Computed values

Crystal & Symmetry & System & Theory & Calculated band gap [eV] & experiment \\
\hline
rutile ZnF2 & P42/mnm & at 8 GPa & HSE06 & 6.1 & ZnF2 (P42/mnm) at ambient pressure: band gap 7.0 eV \\
tetragonal ordered AlP$_{0.5}$Sb$_{0.5}$ & No. 115 & at p = 1 GPa & PBE0@PBE & 1.8 & - \\
zinc-blende CdTe & F-43m & +1% biaxial strain in the (001) plane & GW (G₀W₀@PBEsol) & 1.3 & unstrained CdTe (cubic, F-43m): band gap 1.45 eV \\
cubic Mg$_{2}$FeBr$_{6}$ & No. 225 & - & LDA & 0.0 & - \\
CsBrF6 & R-3 & - & r2SCAN & 4.3 & - \\
zinc-blende ZnSe & F-43m & at 1 GPa & B3PW91 & 2.6 & ZnSe (sphalerite, F-43m) at ambient pressure: band gap 2.58 eV (at Γ) \\
BGaP2 & P-4m2 & - & HSE06@PBE & 1.1 & - \\
diamond (carbon) & - & (001) biaxial strain, ε = +2% & HSE06@PBE & 4.5 & unstrained C (diamond, Fd-3m): band gap 5.33 eV (indirect) \\
strontium cadmium oxide (SrCdO2) & P4/mmm & - & PBEsol & 0.0 & - \\
tetragonal AgAl$_{3}$ & No. 139 & - & LDA & 0.0 & - \\
cubic CoAgAl$_{2}$ & No. 225 & - & PBEsol & 0.0 & - \\
tetragonal Sr$_{2}$Bi & No. 139 & - & r2SCAN+rVV10 & 0.0 & - \\